DFT results

r2SCAN gives P substituting for Cu at the metastable form of the Σ5 (310)[001] symmetric tilt grain boundary in θ-CuAl2 (substituting on the most open Cu site, one solute atom per 0.91 nm²) (remark: not checked against measurements; the solute relaxes over 1 Å off that site) an impurity segregation energy with respect to a substitutional lattice site in bulk CuAl2 (negative if bound) of -0.88 eV.